Relaxed structures from a DFT study of As on Si's site next to S on O's site in SiO2 (P3221)

They can include metastable forms and reference structures, such as a clean host or a free molecule. Learned potentials proposed many of the starting structures, and made any amorphous part.

A periodic cell (AsO95SSi47, net moment 1 μB), relaxed in r2SCAN:
144
Lattice="-12.2978 4.2601 0 -2.4596 -12.7802 0 7.3787 4.2601 10.8319" pbc="T T T"
Si -6.044 -10.514 0.014
Si -8.535 -6.275 0.024
As -13.232 -6.207 0.01
Si -8.487 2.247 0.043
O -4.531 -10.314 0.553
O -2.141 -6.042 0.607
O -9.48 -1.792 0.615
O -4.588 -1.84 0.628
O -12.022 2.45 0.595
O -7.076 -6.028 0.658
O -7.029 2.486 0.68
O -11.909 -5.519 1.016
O -4.609 -6.745 1.147
O -2.142 -2.632 1.114
O -9.549 -6.749 1.192
O -7.04 -2.558 1.17
O -11.945 -2.437 1.172
O -9.532 1.781 1.182
O -2.027 -10.867 1.325
O -4.54 1.86 1.253
Si -3.571 -10.715 1.792
Si -6.058 -6.514 1.813
Si -1.128 -6.524 1.772
Si -8.495 -2.276 1.803
Si -3.572 -2.31 1.793
Si -11.015 2.002 1.777
Si -6.024 2.038 1.86
Si -10.928 -6.418 1.961
O -1.57 -7.951 2.379
O -11.593 -7.819 2.411
O 0.777 -3.638 2.441
O -1.619 0.676 2.433
O -6.572 -7.895 2.472
O -4.093 -3.652 2.517
O -9.033 -3.638 2.481
O -6.515 0.638 2.49
O -3.616 -9.56 2.923
O -1.113 -5.404 2.941
O -8.415 -1.128 2.938
O -3.466 -1.129 2.89
O 1.326 -1.11 2.915
O -5.999 -5.392 2.973
O -6.031 3.178 3.008
O -10.705 -5.508 3.268
Si -2.572 -8.485 3.522
Si -7.522 -8.478 3.643
Si -5.084 -4.249 3.645
Si -0.19 -4.248 3.582
Si -7.5 0.017 3.61
Si -2.577 0.033 3.565
Si -10.041 4.287 3.575
Si -9.863 -4.221 3.738
O -3.396 -7.204 4.03
O -6.028 -3.087 4.237
O -1.127 -3.092 4.208
O 1.302 1.137 4.248
O -8.462 1.16 4.215
O -3.544 1.154 4.209
O -8.411 -7.297 4.29
O -10.854 -3.091 4.312
O -1.74 -9.131 4.75
O -1.664 -0.58 4.748
O -9.086 3.651 4.719
O 0.712 -4.861 4.772
O -6.6 -0.595 4.802
O -4.15 3.642 4.8
O -4.23 -4.878 4.87
O -8.865 -4.745 4.898
Si -3.621 -6.299 5.335
Si 1.255 -6.217 5.447
Si -6.144 -2.007 5.434
Si -1.174 -1.978 5.38
Si -3.642 2.237 5.408
Si -8.562 2.274 5.382
Si 1.25 2.269 5.397
Si -8.484 -6.202 5.483
O 0.281 -1.763 6.036
O 2.719 2.498 6.014
O -2.254 -6.017 6.135
O -4.712 -1.812 6.147
O -7.118 2.514 6.063
O -2.2 2.467 6.085
O -7.043 -6.049 6.185
O -9.636 -1.629 6.152
O -4.646 -7.139 6.26
O -7.23 -2.52 6.503
O -2.189 -2.464 6.536
O 2.728 -2.512 6.531
O -4.671 1.696 6.533
O 0.225 -6.768 6.559
O 0.273 1.775 6.584
O -7.108 6.087 6.577
Si -5.971 -6.821 7.107
Si -3.627 -2.299 7.235
Si 1.279 -2.281 7.196
Si -6.119 1.939 7.198
Si -1.184 1.981 7.24
Si 3.708 2 7.186
Si -1.209 -6.538 7.251
Si -8.63 -2.252 7.25
O -4.161 4.622 7.718
O 3.049 -7.89 7.835
O 0.736 -3.659 7.836
O -6.657 0.541 7.803
O 3.218 0.589 7.803
O -1.701 -7.938 7.877
O -4.028 -3.731 7.858
O -1.689 0.578 7.86
O -5.519 -5.891 8.328
O -1.102 -5.435 8.428
O -3.553 -1.203 8.429
O 1.37 -1.181 8.376
O -6.033 2.988 8.43
O -1.11 3.085 8.422
O 3.689 3.098 8.372
O 3.81 -5.447 8.462
Si -4.948 -4.518 8.922
Si 2.181 -8.561 9.027
Si -0.155 -4.279 9.036
Si -7.556 -0.004 9.031
Si -2.61 -0.036 9.036
Si 2.307 -0.024 8.992
Si -5.062 4.154 8.978
Si -0.147 4.215 9.06
S -6.729 -3.547 9.364
O 3.802 -3.099 9.629
O 1.363 1.11 9.639
O -5.955 5.362 9.57
O 1.282 -7.426 9.736
O -1.089 -3.147 9.705
O -3.545 1.113 9.67
O -1.046 5.366 9.736
O -4.044 -4.871 10.216
O 0.826 -4.88 10.172
O -1.664 -0.635 10.198
O 3.26 -0.605 10.163
O 5.569 3.526 10.155
O -4.086 3.627 10.151
O 0.807 3.596 10.205
O -6.589 -0.465 10.268
Si 3.77 -1.993 10.809
Si 1.327 2.204 10.826
Si 6.205 2.178 10.771
Si -3.57 2.252 10.818
